Computed values

Compound  Symmetry  Functional  Remark  Net moment [μB/atom]
Mg₃RuO₅  No. 47  r2SCAN  the magnetic order is undecided  0.22
HoMn₂FeB₂  No. 191  r2SCAN  4f moments left out  1.06
Co₂Sn₂Ge  No. 164  r2SCAN  the magnetic order is undecided  0.43
MnSnVO₆  No. 14  r2SCAN+U+rVV10  -  0.44
BiRuO4  C2/c  r2SCAN  -  0.00
TiNb3Se6  P6322  r2SCAN+rVV10  -  0.00
MgFe₂Si₄O₁₂  No. 2  r2SCAN+U+rVV10  -  0.00
SrMnSiO₅  No. 194  r2SCAN+U  -  0.00
V₂CrB₆  No. 191  r2SCAN  the magnetic order is undecided  0.27
ScNb₂O₆  No. 14  r2SCAN  the magnetic order is undecided  0.10
LaMn₃AlN₄  No. 88  r2SCAN  -  0.00
Mn₄N₃  No. 123  r2SCAN  -  0.08
GeSiON₂  No. 8  r2SCAN  -  0.00
Ti₇CrGa₈  No. 139  r2SCAN  -  0.00
BaTiO  No. 2  r2SCAN  -  0.00
GaNbO4  C2/m  r2SCAN  -  0.00